Calculated properties

BiLa₃O₂ (No. 139)
functional: r2SCAN meta-GGA
CIELAB lightness L*: 59
color coordinate a*: -4
b* (CIELAB color): -16
chroma C*: 16

Y3Mg3CuSn2 (P-62m)
functional: r2SCAN meta-GGA
bare Drude plasma energy: 1.57 eV
lowest bare plasma energy over all polarisations: 1.31 eV
lowest bulk plasmon energy: 13.41 eV
plasmonic figure of merit −ε′/ε″ at 633 nm: 0.21
solar absorptivity of the opaque material: 45 %
visible light transmittance of a 10 nm film: 25 %

ordered ReSe₀.₅S₁.₅ (No. 2)
functional: r²SCAN+rVV10
electron effective mass: 0.71 m_e

Ag3SF6 (Cmc21)
functional: r²SCAN+rVV10
EFG V_zz (S): -18.3 ×10²¹ V/m²
electric field gradient asymmetry η at the sulfur nucleus: 0.13
S NQCC (absolute value): 30.7 MHz
highest ν_NQR(S): 15.4 MHz

Ga₂Pt₄Ca (No. 136)
functional: r2SCAN meta-GGA
bare Drude plasma energy: 5.09 eV
lowest bare plasma energy over all polarisations: 3.85 eV
lowest bulk plasmon energy: 13.72 eV
solar absorptivity of the opaque material: 41 %
visible light transmittance of a 10 nm film: 21 %
spectral width of the hyperbolic regime: 0.00 eV

CsRbPuBr6 (Cc)
functional: r²SCAN+U
EFG V_zz (Cs): -0.44 ×10²¹ V/m²
electric field gradient asymmetry η at the cesium nucleus: 0.85
Cs NQCC (absolute value): 0.036 MHz
highest ν_NQR(Cs): 0.007 MHz
EFG V_zz (Rb): 0.46 ×10²¹ V/m²
electric field gradient asymmetry η at the rubidium nucleus: 0.61

SnRbBr₂F (No. 11)
functional: r²SCAN+rVV10
electron effective mass along [010]: 0.29 m_e
electron effective mass at 20° from the c axis: 0.72 m_e
effective electron mass at 20° to the a* axis: 1.9 m_e

Sc3NpS6 (P21/m)
functional: r2SCAN meta-GGA
shortest Sc–S bond length: 2.51 Å
shortest Np–S bond length: 2.83 Å